Computed values

At the rev-vdW-DF2 level, the transition state for oxygen diffusion into stepped ruthenium(10-15) (14.8 oxygen atoms per square nanometre adsorbed (15 per cell), the most weakly bound one between its most stable site up to 2.15 Å deep and its most stable site 2.15 to 4.3 Å deep, the others staying on the surface) shows a vertical position of O above the clean surface's outermost atoms of -4.50 Å, a d_min(O–Ru) of 1.85 Å, a distance from O to its nearest O neighbor in the adlayer of 4.78 Å and an atoms-in-molecules (AIM) charge of oxygen of -0.93 e.

At the rev-vdW-DF2 level, O adsorbed on Al/Ru-terminated RuAl(110) (8 O adatoms per cell (10.5 nm⁻²), the most weakly bound one in its preferred site while the rest remain adsorbed) shows a vertical position of O above the clean surface's outermost atoms of 1.05 Å, a d_min(O–Al) of 1.79 Å, a d_min(O–Ru) of 2.05 Å, a distance from O to its nearest O neighbor in the adlayer of 2.89 Å and an atoms-in-molecules (AIM) charge of oxygen of -1.10 e.